Computed values

Q: What does rev-vdW-DF2 give for HCOO adsorbed on Ru(0001) precovered with 0.6 cymene per nm² (1.59 nm² cell, cymene: p-cymene)?
A: The shortest bond from adsorbate O to surface Ru is 2.12 Å, the O-C bond length within the adsorbate is 1.27 Å and the C-H bond length within the adsorbate is 1.11 Å.